DFT results

RhTeS2 (R-3m), (11-20) surface, 10.6 Å film
functional: BEEF-vdW
density of states N(E) averaged over approximately E_F ± 0.2 eV: 0.428 states/eV per atom

Sr2RuZnO6 (C2/m, No. 12), K_Sr defect, 1 in every 8 substituted
functional: r²SCAN
maximum spin magnetic moment on a single atom: 1.060 Bohr magnetons

Zr3Mn8Ga (P3m1), neutral Mn vacancy (next to 6 Mn), 36-atom cell
functional: HSE06
density of states N(E) averaged over approximately E_F ± 0.4 eV: 0.454 states/eV per atom
spin polarisation in the vicinity of the Fermi level: -18.80 %

In6AlGaAs6P2 (I4/mmm, No. 139)
functional: PBEsol
density of states N(E) averaged over approximately E_F ± 0.4 eV: 0.482 states/eV per atom
E_mix (ref. In3GaAs3P and In3AlAs3P, both P4/mmm): 0.893 meV/atom

InAlAsSb (P3m1, No. 156)
functional: r²SCAN
a: 4.331 Å
unit-cell edge length c: 7.112 Å

Ga4AlAs5 (I-4, No. 82)
functional: PBEsol
calculated largest spacing between adjacent energy levels near the Fermi level: 0.700 eV
calculated E_LUMO − E_HOMO: 0.700 eV
lab value: Al0.2Ga0.8As (alloy, F-43m): band gap = 1.7 eV (film, host layers of quantum well solar cell)

Ba5Bi2O2(110) surface (C2/m, No. 12), film 10.3 angstroms in thickness
functional: PBEsol
CBM depth below vacuum: 2.73 eV

Nb3VTe8, Sb_Te defect (next to 2 Nb and 1 V) in a sheet, doped with 12.5% antimony
functional: r2SCAN+rVV10
remark: not the ground state
density of states N(E) averaged over approximately E_F ± 0.4 eV: 0.524 states/eV per atom
spin polarisation in the vicinity of the Fermi level: 19.04 %
total spin magnetic moment of the cell: 2.554 Bohr magnetons
maximum spin magnetic moment on a single atom: 1.878 Bohr magnetons